According to r2SCAN, the (101) face of tetragonal Hf5 Mo1 Ru4 [P4/mmm, No. 123] (d_slab = 9.5 Å) has a density of states within about 0.2 eV of the Fermi level of 0.544 states/eV per atom.

According to HSE06+D3, a freestanding sheet of rhombohedral Se2 Te1 [R-3m, No. 166] (3-layer slab) has a calculated band gap of 0.64 eV.

At the WC level, a germanium dopant on a zinc site (site 1 of 8) in trigonal zinc sulfide [P3m1, No. 156] (1 out of 24) (remark: doubtful: it includes the strain energy of another functional's geometry) shows a substitution energy of 2.14 eV.

According to r2SCAN+rVV10, Mg substituting for Cr (site 1 of 2) in ScVCr2O6 [R3] (1 in 8) has a calculated widest gap near the Fermi level of 0.609 eV and a calculated gap between filled and empty levels of 0.000 eV.